Computed values

interstitial hydrogen in amorphous indium yttrium oxide (In:Y = 5:1), q = -1, H attached to an O that binds In at 2.14 Å, In at 2.28 Å and Y at 2.32 Å, with the second-nearest O 2.67 Å from H; r²SCAN (remark: a learned potential made the glass; this method's wavenumbers just missed their lab check); harmonic O–H stretch wavenumber: 3051 cm-1; r(O–H): 0.994 angstrom; Bader charge of H: 0.47 e